| compound | space group | case | functional | remark | result |
|---|---|---|---|---|---|
| diamond-cubic Ge | Fd-3m | B on Ge's site next to S on Ge's site, net spin 0 μB at charge +1 and 1 μB at charge 0 | r²SCAN | such values missed their lab check | Franck–Condon shift dFC in charge state +1, from the geometry of charge state 0 0.18 eV; Huang–Rhys factor S for relaxation in charge state +1 from the geometry of charge state 0 13; effective vibrational energy ħΩ of the charge +1 state along the +1/0 configuration coordinate 14 meV; Franck–Condon shift dFC in charge state 0, from the geometry of charge state +1 0.04 eV; Huang–Rhys factor S for relaxation in charge state 0 from the geometry of charge state +1 3.3; effective vibrational energy ħΩ of the charge 0 state along the +1/0 configuration coordinate 11 meV |
| InGaZnO4 (amorphous, 6.9 surface OH per nm²) | - | surface O atom (bonded to Zn and Ga, and to Hf of the adsorbate; 0.5 Å below the adsorbate-free surface's top heavy atom) beside reacted Hf(NEtMe)4 (turned into C12H33HfN4 (with H from the slab, on Ga and O)), adsorption density 0.43 nm⁻² | r2SCAN+rVV10 | one small patch, and a learned potential made the glass; the surface is metastable, as it has a lower form; other products may be lower | bond distance R(O–Zn) 1.87 Å; bond distance R(O–Ga) 1.94 Å; surface–adsorbate O–Hf bond length 2.09 Å |
| beta-Ga2O3 | C2/m, #12 | Sr_Ga, octahedral Ga site, -1 charge state, free-carrier scattering neglected, defect concentration 1×10²⁰ cm⁻³, directionally averaged | PBEsol (partly with r2SCAN force constants) + T-matrix and Boltzmann transport | the same calculation in r2SCAN missed its lab check on dopants that give free carriers; the defect's scattering is probably a little low | lattice thermal conductivity at 300 K with a boundary scattering length of 20 nm 4.93 W m⁻¹ K⁻¹; lattice thermal conductivity at 300 K with a boundary scattering length of 100 nm 7.31 W m⁻¹ K⁻¹; lattice thermal conductivity at 300 K with a boundary scattering length of 1000 nm 10.5 W m⁻¹ K⁻¹ |
| substitutional phosphorus on an tantalum site in a-Ta50N32O18 | - | mean value over the sites sampled | RPBE on r2SCAN geometries | not checked against measurements; a learned potential made the glass; other atoms move most in some hops; some hops differ from the host atom's; only 2 sites gave a value; sites were chosen for an easy hop of the host's atom | activation energy of the vacancy hop relative to that of Ta itself (difference in barriers minus vacancy binding) 0.75 eV |
| NiSi2 | Fm-3m, #225 | Ga_i | optB86b-vdW on r2SCAN geometries | not checked against measurements; it pushes an atom of Si off its site | solution energy of Ga relative to bulk Ga 3.64 eV |
| N_O defect near the interface of SiO2 with the polar faces of GaN | - | 2.6 Å into amorphous SiO2 from interface 2 (N face, (000-1), of GaN), site bonded to 2 Si | HSE | one site in one model; this method missed its lab check | isotropic 14N hyperfine splitting constant of the atom bearing the most spin density, in the 0 charge state 35.1 MHz |
| vapor-phase ligand metathesis of CoCl2 with Si2H6 giving CoHCl and SiH3SiH2Cl | - | - | ωB97M-V//ωB97X-D3(BJ) | not checked against measurements; the saddle lies below the separated products | activation enthalpy ΔH‡ at 298 K (quartet pathway, relative to isolated reactants) 55.1 kJ/mol |
| interstitial F atom in the vicinity of the a-HfO2/a-InGa3Zn2O8 interface | - | on the a-InGa3Zn2O8 side, 5.4 Å from interface 1, bonds: 1 Ga at charge +1, 2 Zn at charge -1 | r²SCAN | one site in one model; a metastable level in HSE06; the glass itself may hold the carrier; includes a wider rearrangement of the stack; involves a charge at which the stack's own anions bond to each other; the defect moves or rebonds away from this site; the same calculation in HSE06 missed its lab check | (+1/0) charge transition level above the VBM of amorphous InGa3Zn2O8 1.42 eV |
| GaAs | - | Ga_As-V_As complex, charge 0, spin 1/2, about C1 symmetry, nucleus: Ga with 3 As at 2.50 to 2.63 Å and 1 Ga at 2.80 Å, 5.2 Å from the atom with the most spin | DD-PBE0 on HSE06 geometries | - | net spin within the atom's Voronoi cell -0.003 electrons |
| NH2- and NH-covered beta-phase Si3N4(0001) (6.0 and 6.0 per nm², respectively) | - | C atom (in C12H29N3Ta; bonded to N and 3 C) of the adsorbed product of the step N-H* + Ta(NtBu)(NEt2)3 → N-Ta(NtBu)(NEt2)2* + HNEt2, adsorption density 0.67 nm⁻² | r2SCAN+rVV10 | the product may have lower forms | bond distance R(C–N) 1.45 Å; minimum bond distance r_min(C–C) 1.53 Å; maximum bond distance r_max(C–C) 1.54 Å; height h above the top non-H atom of the adsorbate-free slab 3.3 Å |
| amorphous oxide of In and Ga in the atomic ratio 1:1 | - | O atom (bonded to 2 In and 1 Ga at 1.86 to 2.19 Å), defect-free, melt-quenched sample 5 | r²SCAN | such values missed their lab check; a learned potential made the glass; the sign means little, as η is near 1 | electric quadrupole coupling constant C_Q of the O-17 nucleus -4.07 MHz; quadrupolar asymmetry 0.93 |
| amorphous Ga-Zn oxide (Ga:Zn = 1:2) | - | Ga atom (bonded to 4 O; 3.42 Å from the defect) at an O vacancy holding one H (charge +1; as H on metal; the missing O was bonded to 4 Zn; nearest metals Zn at 1.7 Å, Zn at 1.9 Å, Zn at 2.1 Å, Zn at 2.4 Å and Zn at 3.4 Å) | r²SCAN | not checked against measurements; a learned potential made the glass; without the cell's charged background, about 0.2 eV higher per unit of positive charge; with the core hole its sign may differ | initial-state Ga 1s core-level shift (CLS) from the mean Ga binding energy in the defect-free film 0.02 eV; initial-state chemical shift of the Ga 1s XPS binding energy from the same atom's defect-free value -0.06 eV |
| the reaction NiCp(NO)* → Ni(cyclo[CCHCHCHCH])(NO)* + H* on Ni/Si-terminated NiSi(111) precovered with 2.6 N(CH3)2 per nm² | - | 1.16 nm² cell | RPBE//rev-vdW-DF2 | the layer rearranges into a higher form than its reference, and a lower one may exist; an adsorbed state may be short-lived; a lower path may have been missed; the reactant is unbound in this method, so this means little | activation energy from the adsorbed reactant 1.72 eV |
| reconstructed F-terminated a-HfO2 surface | - | recoil ejection of O from the surface, O bonded to 2 Hf atoms of the slab and 2.49 Å lower than the highest atom, initial velocity along the outward normal, 1.19 nm² supercell, T = 0 K | PBEsol on r2SCAN geometries | not checked against measurements; a learned potential made the glass | vertical dissociation energy for removing a neutral oxygen atom at fixed geometry 10.48 eV |
| an adlayer of cod on Ir(100) | - | 1.19 nm² cell, cod: 1,5-cyclooctadiene | r2SCAN+rVV10//rev-vdW-DF2 | not checked against measurements; a forced packing, past saturation | integral adsorption energy per adsorbate at 4.2 nm⁻² (negative if bound) -1.17 eV |
| As-doped GaN (P63mc, 6.25% of N sites substituted, 2.7×10²¹ cm⁻³) | - | neutral dopants in a periodic supercell, undoped r2SCAN lattice parameters, without SOC | TASK on r2SCAN geometries | not checked against measurements | number of itinerant carriers in the host bands per dopant 0.00 |
| layered hexagonal AlN co-doped with 12.5 cat% Sr and 12.5 cat% Ge, held flat | - | zero pressure, one Al36Sr6Ge6N48 SQS | HSE06 on r2SCAN+rVV10 geometries | not checked against measurements | VBO vs. wurtzite phase, anion-site alignment 0.11 eV; conduction band minimum relative to that of the wurtzite phase, anion-aligned 0.21 eV |
| bixbyite In2O3 | Ia-3 | N on O's site next to W on In's site, charge +2, C1 symmetry, atom: the defect's N, with 1 W, 3 In and 4 O as neighbours | r²SCAN | - | Einstein frequency along the stiffest axis (all other atoms fixed) 869 cm-1; ν̃_E (intermediate-stiffness axis, all other atoms fixed) 411 cm-1; single-atom vibrational frequency in the softest direction with all other atoms frozen 362 cm-1 |
| amorphous Al2O3 with 7.2 OH per nm² | - | Hf atom (bonded to 4 N, and to O of the surface) of intact adsorbed Hf(NEtMe)4, coverage 0.45 per nm² | r2SCAN on r2SCAN+rVV10 geometries | one small patch, and a learned potential made the glass; the surface is metastable, as it has a lower form; at best metastable, as a reacted form is lower | ground-state Bader charge of Hf 2.38 e; QTAIM charge of Hf in the presence of the core hole, including the hole's charge 2.36 e; increase in the adsorbate's Bader electron population with the core hole (an overestimate of the charge transfer) 0.12 |
| Si3≡Si• dangling bond near the HfO2/Si(001) interface | - | 0.7 Å into the Si from interface 2, the lower (001) face of Si against HfO2, total charge -1, reaction: Si-H → H in one of that atom's back bonds | HSE | one path at one site in one model; a carrier stays in the bands, so the reacting atoms have another charge; this method missed its lab check | Ea (forward) 1.50 eV; reverse activation energy 0.58 eV; reaction energy (negative = exothermic) 0.92 eV |
| rupture of the Si–N bond of Si(CH3)(NH2)2-NHSiH3 (a molecular model of SiCN) in water on attack by HO2⁻ (whose O–O linkage stays intact) | - | associative pathway, 3 additional explicit waters, etchant concentration 1 mol/L | PBE0-D3(BJ)/SMD//B3LYP-D4 | this method missed its lab check; ωB97M-V's Si-N barriers are far below those from measured etch rates | Gibbs energy of activation at 25 °C taken as the largest increase from the reactants or any preceding minimum 66.2 kJ/mol; log10 of the reaction rate per bond in 1/s from the Eyring equation at 25 °C with 1 M etchant 1.2 |
| Al(111) (clean) | - | band of the Al-Mo stretch of Mo bonded to three Al, two Cl and two O (mixed with the motion of the slab's own bonds; one mode per cell) at the reacting site after the step MoO2Cl2 → MoO2Cl* + Cl*, 1.1 nm² surface cell | GGA-PBEsol | the product may have lower forms | average length of the stretching bonds 2.536 Å |
| product complex (PC) for the ligand exchange RuF5(g) + SiH(CH3)3(g) → RuHF4(g) + SiF(CH3)3(g) | - | quartet PES | PW6B95-D3(BJ)//ωB97X-D3(BJ) | not checked against measurements | enthalpy change from the free reactants at 298 K -271.0 kJ/mol |
| amorphous Ga-Zn oxide (Ga:Zn = 5:1) | - | H atom (neighbours Ga at 1.54 Å (which has 3 O); nearest O at 2.33 and 2.42 Å) at an O vacancy with one H 2.8 Å away (charge -1; as H on metal; the missing O was bonded to 3 Ga; the metals nearest to the vacant site are Ga at 1.5 Å, Ga at 1.6 Å, Ga at 2.3 Å, Ga at 2.9 Å and Ga at 3.1 Å) | r²SCAN | such values missed their lab check, which had only other elements; a learned potential made the glass; metals trap two of the electrons | C_Q (e²qQ/h) of ²H 0.081 MHz; quadrupolar asymmetry 0.04 |